r2SCAN gives Ir2NiSr2 (Immm, #71) a unscreened plasma energy of free electrons of 5.21 eV, a least unscreened plasma energy over polarisations of 1.22 eV, a lowest plasmon of 9.20 eV, a plasmonic quality −ε1/ε2 at 633 nm of 0.06, a sunlight absorbed by an opaque piece of 47 % and a daylight through a 10 nm film of 34 %.

r2SCAN predicts that Ga5Au2Mg5 (C2/m, #12) has a unscreened plasma energy of free electrons of 6.16 eV, a least unscreened plasma energy over polarisations of 5.33 eV, a lowest plasmon of 12.52 eV, a plasmonic quality −ε1/ε2 at 633 nm of 0.51, a sunlight absorbed by an opaque piece of 26 % and a daylight through a 10 nm film of 16 %.

r2SCAN predicts that Ni4Ge3Te (Pmm2, #25) has a unscreened plasma energy of free electrons of 5.27 eV, a least unscreened plasma energy over polarisations of 4.59 eV, a lowest plasmon of 18.35 eV, a plasmonic quality −ε1/ε2 at 633 nm of 0.40, a sunlight absorbed by an opaque piece of 36 % and a daylight through a 10 nm film of 32 %.

r2SCAN predicts that Y3LaS4 (Cmmm, #65) has a unscreened plasma energy of free electrons of 6.01 eV, a least unscreened plasma energy over polarisations of 5.89 eV, a lowest plasmon of 3.02 eV, a width of clear window above plasmon of 0.00 eV, a plasmonic quality −ε1/ε2 at 633 nm of 2.6 and a sunlight absorbed by an opaque piece of 26 %.

r2SCAN gives In2Au3Ge (Cmc21, #36) a unscreened plasma energy of free electrons of 6.23 eV, a least unscreened plasma energy over polarisations of 5.66 eV, a lowest plasmon of 10.40 eV, a plasmonic quality −ε1/ε2 at 633 nm of 1.4, a sunlight absorbed by an opaque piece of 18 % and a daylight through a 10 nm film of 18 %.

r2SCAN predicts that La3OS2 (P-3m1, #164) has a unscreened plasma energy of free electrons of 4.27 eV, a least unscreened plasma energy over polarisations of 3.71 eV, a lowest plasmon of 12.23 eV, a plasmonic quality −ε1/ε2 at 633 nm of 1.8, a sunlight absorbed by an opaque piece of 38 % and a daylight through a 10 nm film of 78 %.

r2SCAN predicts that Nb3BAs (Cmcm, #63) has a unscreened plasma energy of free electrons of 3.76 eV, a least unscreened plasma energy over polarisations of 3.53 eV, a lowest plasmon of 21.03 eV, a sunlight absorbed by an opaque piece of 43 %, a daylight through a 10 nm film of 22 % and a width of hyperbolic range of 0.00 eV.

r2SCAN predicts that In2MgSr2 (C2/m, #12) has a unscreened plasma energy of free electrons of 3.06 eV, a least unscreened plasma energy over polarisations of 2.69 eV, a lowest plasmon of 10.48 eV, a plasmonic quality −ε1/ε2 at 633 nm of 0.39, a sunlight absorbed by an opaque piece of 43 % and a daylight through a 10 nm film of 35 %.

r2SCAN predicts that In5Au2La4 (P2/m, #10) has a unscreened plasma energy of free electrons of 3.40 eV, a least unscreened plasma energy over polarisations of 2.56 eV, a lowest plasmon of 11.33 eV, a plasmonic quality −ε1/ε2 at 633 nm of 0.39, a sunlight absorbed by an opaque piece of 39 % and a daylight through a 10 nm film of 30 %.

r2SCAN predicts that In4PtRh3 (I4/mmm, #139) has a unscreened plasma energy of free electrons of 5.38 eV, a least unscreened plasma energy over polarisations of 4.19 eV, a lowest plasmon of 12.21 eV, a plasmonic quality −ε1/ε2 at 633 nm of 0.05, a sunlight absorbed by an opaque piece of 43 % and a daylight through a 10 nm film of 36 %.

r2SCAN predicts that Al5ZnLa6 (Cmmm, #65) has a unscreened plasma energy of free electrons of 2.91 eV, a least unscreened plasma energy over polarisations of 2.80 eV, a lowest plasmon of 11.93 eV, a plasmonic quality −ε1/ε2 at 633 nm of 0.08, a sunlight absorbed by an opaque piece of 39 % and a daylight through a 10 nm film of 17 %.

r2SCAN predicts that Pd5LaP2 (Immm, #71) has a unscreened plasma energy of free electrons of 3.16 eV, a least unscreened plasma energy over polarisations of 3.06 eV, a lowest plasmon of 13.99 eV, a plasmonic quality −ε1/ε2 at 633 nm of 0.01, a sunlight absorbed by an opaque piece of 47 % and a daylight through a 10 nm film of 35 %.

r2SCAN gives Y6CO5 (C2/m, #12) a unscreened plasma energy of free electrons of 5.48 eV, a least unscreened plasma energy over polarisations of 5.33 eV, a lowest plasmon of 2.80 eV, a width of clear window above plasmon of 0.09 eV, a plasmonic quality −ε1/ε2 at 633 nm of 5.3 and a sunlight absorbed by an opaque piece of 22 %.

r2SCAN gives Y2IrPd3Ge4 (P-4m2) a unscreened plasma energy of free electrons of 4.64 eV, a least unscreened plasma energy over polarisations of 4.27 eV, a lowest plasmon of 15.54 eV, a plasmonic quality −ε1/ε2 at 633 nm of 0.47, a sunlight absorbed by an opaque piece of 42 % and a daylight through a 10 nm film of 34 %.

r2SCAN gives Ti3RhAl2C (Fd-3m) a unscreened plasma energy of free electrons of 1.63 eV, a lowest plasmon of 18.48 eV, a sunlight absorbed by an opaque piece of 45 %, a daylight through a 10 nm film of 28 % and a mean interband ε2 from 800 to 2500 nm of 42.

r2SCAN predicts that Ca3RhSn (Fmmm) has a unscreened plasma energy of free electrons of 2.79 eV, a least unscreened plasma energy over polarisations of 2.19 eV, a lowest plasmon of 11.16 eV, a plasmonic quality −ε1/ε2 at 633 nm of 0.23, a sunlight absorbed by an opaque piece of 47 % and a daylight through a 10 nm film of 30 %.